First-principles data

According to AM05, a neutral hafnium-on-zirconium antisite defect in ordered Hf$_{0.6}$Zr$_{0.4}$N (space group R$\bar{3}$m, #166) (30-atom supercell) has a density of states within about 0.4 eV of the Fermi level of 0.294 states/eV per atom. According to GGA-PBEsol, a gallium atom occupying a carbon lattice site in MoCSi (space group I4mm, #107) (1 of 9 replaced) has a density of states within about 0.4 eV of the Fermi level of 0.508 states/eV per atom. According to r²SCAN+D3(BJ), Te (space group P4/mmm) has a density of states within about 0.4 eV of the Fermi level of 0.546 states/eV per atom. According to PBE+D3(BJ), Se substituting for I (next to 4 Hf) in Hf2P3I3 (space group Pm) (8.33% Se) has a density of states within about 0.4 eV of the Fermi level of 0.231 states/eV per atom. According to GGA-PBEsol, a neutral aluminum-on-titanium antisite defect in Ti-Al compound TiAl (space group P$\bar{6}$m2, #187) (36-atom supercell) has a density of states within about 0.4 eV of the Fermi level of 0.950 states/eV per atom. At the GGA-PBE level, a neutral Ru-on-Cu antisite in RuCuAl (space group Fmmm) (24-atom cell) shows a density of states within about 0.4 eV of the Fermi level of 0.607 states/eV per atom. At the GGA-PBE level, a niobium atom occupying a hafnium lattice site (site 1 of 2) in Hf$_3$C$_2$N (space group C2/m, #12) (1 of 15 replaced) shows a density of states within about 0.4 eV of the Fermi level of 0.208 states/eV per atom. According to GGA-PBEsol, cubic Nb$_3$Sn (remark: doubtful: the average over energy may be far from the value at the Fermi level itself, and can even change the other way) has a density of states within about 0.4 eV of the Fermi level of 1.168 states/eV per atom. At the optB88-vdW level, Bi substituting for Mo in NbMoS4 (space group P-6m2) (1 in 4) (remark: doubtful) shows a density of states within about 0.4 eV of the Fermi level of 0.517 states/eV per atom. According to GGA-PBEsol, Ta2MoCN2 (space group Pm) has a density of states within about 0.4 eV of the Fermi level of 0.195 states/eV per atom. According to r²SCAN, HfScW2Mo2 (space group Imm2) has a density of states within about 0.4 eV of the Fermi level of 0.746 states/eV per atom. According to GGA-PBE, a copper atom occupying a platinum lattice site in barium platinum antimonide (BaPtSb) (space group P$\bar{6}$m2, #187) (1 of 8 replaced) (remark: doubtful) has a density of states within about 0.4 eV of the Fermi level of 0.504 states/eV per atom. According to r²SCAN+rVV10, a neutral vacant selenium site (next to 3 Ta) in TaWS$_2$Se$_2$ (space group P3m1, #156) (24-atom supercell) has a density of states within about 0.4 eV of the Fermi level of 0.193 states/eV per atom. At the LDA level, a boron atom occupying a carbon lattice site in ordered Hf$_{0.5}$Zr$_{0.5}$C (space group R$\bar{3}$m, #166) (1 of 14 replaced) shows a density of states within about 0.4 eV of the Fermi level of 0.175 states/eV per atom. At the r²SCAN level, a neutral vacant strontium site in strontium copper antimonide (SrCuSb) (space group P6$_3$/mmc, #194) (24-atom supercell) shows a density of states within about 0.4 eV of the Fermi level of 0.295 states/eV per atom. At the r²SCAN+D3(BJ)-ATM level, an antimony atom occupying a tin lattice site (next to 6 As) in ordered SnAs$_{0.75}$P$_{0.25}$ (space group Pm$\bar{3}$m, #221) (1 of 16 replaced) shows a density of states within about 0.4 eV of the Fermi level of 0.318 states/eV per atom. At the r²SCAN level, a neutral Co vacancy in ZrTiCoSi2 (space group I-4m2) (25-atom cell) shows a density of states within about 0.4 eV of the Fermi level of 0.791 states/eV per atom. At the GGA-PBEsol level, scandium aluminum arsenide (ScAl$_2$As$_3$) (space group P$\bar{6}$m2, #187) shows a density of states within about 0.4 eV of the Fermi level of 0.293 states/eV per atom. According to r²SCAN, a boron atom occupying a nitrogen lattice site (next to 1 Hf, 1 Ti and 4 Zr) in hafnium zirconium titanium nitride (HfZr$_2$Ti$_2$N$_5$) (space group Cm, #8) (1 of 15 replaced) has a density of states within about 0.4 eV of the Fermi level of 0.356 states/eV per atom. According to BLYP, a neutral tin-on-manganese antisite defect in half-Heusler AuMnSn (24-atom supercell) has a density of states within about 0.4 eV of the Fermi level of 0.337 states/eV per atom, a spin polarisation near the Fermi level of 13.53 %, a net spin moment of the cell of 27.83 μB and a largest spin moment on one atom of 3.875 μB. According to GGA-PBE, a neutral vacant sulfur site (site 1 of 3) in TaWS$_3$Se (space group P3m1, #156) (24-atom supercell) (remark: doubtful) has a density of states within about 0.4 eV of the Fermi level of 0.393 states/eV per atom. At the r²SCAN level, a bismuth atom occupying a hafnium lattice site in HfZr$_3$CN$_3$ (space group Amm2, #38) (1 of 4 replaced) shows a density of states within about 0.4 eV of the Fermi level of 0.266 states/eV per atom. At the GGA-PBE level, the Co-Ag compound Co$_2$Ag (space group P$\bar{3}$m1, #164) shows a density of states within about 0.4 eV of the Fermi level of 0.877 states/eV per atom, a spin polarisation near the Fermi level of -64.56 % and a largest spin moment on one atom of 1.745 μB. At the PBE+D3(BJ) level, a neutral vacant molybdenum site in TaMoS$_3$Te (space group P3m1, #156) (24-atom supercell) shows a density of states within about 0.4 eV of the Fermi level of 0.789 states/eV per atom.